Computed values

r2SCAN+rVV10 predicts that a surface Hf atom (bonded to 5 O, and to 2 F of the adsorbate; 1.2 Å below the adsorbate-free surface's top heavy atom) beside reacted WF6 (split into F5OW (with O from the slab, on Hf) and F (on Hf)) on HfO<sub>2</sub>(001) (monoclinic, clean surface) (θ = 0.95 nm⁻²) (remark: the surface is metastable, as it has a lower form; other products may be lower) has a shortest Hf–O bond length of 1.98 Å, a largest bonded Hf–O distance of 2.27 Å, a length of the shortest hafnium–fluorine bond to the adsorbate of 2.08 Å and a length of the longest hafnium–fluorine bond to the adsorbed species of 2.39 Å.